orthorhombic octasulfur monoxide (S8O) (space group Pca2_1, no. 29) by HSE06 hybrid DFT → theoretical band gap 3.19 eV
Sc4AsS2 (space group Cmcm), (001) surface by r²SCAN+rVV10 → work function 3.42 eV
monoclinic LiCu11(PO4)4 (space group Cm, no. 8) by r²SCANh → theoretical band gap 1.49 eV
monoclinic Cs12Pb11GaBr24Cl12 (space group Cm, no. 8) by HSEsol → density 4.85 g/cm³, energy above competing phases 32 meV/atom
NaBiSe2 (space group R-3m), (10-11) surface by r2SCAN meta-GGA → surface energy 0.38 J/m²
InGa7Sb8 (space group F-43m), interstitial Na by r²SCAN+rVV10 → binding energy of one added Na atom -0.30 eV, voltage for one added Na atom -0.30 V, volume that one added Na atom takes up 29.3 Å³, change of the cell's net moment with one Na atom added 0.00 μB
cubic NiPd3(111) (space group Pm-3m, no. 221) by r2SCAN meta-GGA → adsorption energy of whole H2O in r2SCAN -0.56 eV
tetragonal TiNb4C4(310) (space group I4/m, no. 87) by DFT (PBEsol) → work function 3.85 eV
CrB-type zirconium monosilicide(010) by r2SCAN meta-GGA → work function 3.14 eV
orthorhombic Sn11RuO24 (space group Pmmm, no. 47) by HSE06 hybrid DFT → theoretical band gap 2.37 eV
Ag2InBSe4 (space group I-4), interstitial Mg by the study of a defect in HSE06 (with r²SCAN's lattice and size correction) → defect's donor level by HSE06, below the conduction-band bottom 0.51 eV, defect's deepest level by HSE06, from the nearer band edge 0.51 eV
tetragonal UAuSb2 (space group P4/nmm, no. 129) by r²SCAN+rVV10 → theoretical band gap 0.00 eV